Computed values

At the r²SCAN+rVV10 level, the band of the O-H stretch of hydrogen-bonded OH bonded to Si (one mode per cell) at the reacting site before the step O-HfCl3* + HCOOH → O-HfCl2(O2CH)* + HCl (earlier: HfCl4 binds at O-H and loses Cl as HCl) on hydroxylated α-cristobalite SiO2(101) (single silanols, 4.9 OH/nm²) (1.6 nm² supercell) (remark: such values missed their lab check in r2SCAN+rVV10) shows a harmonic vibrational wavenumber ν̃ of 3634 cm^-1 and a harmonic band position after H → D exchange of 2647 cm^-1.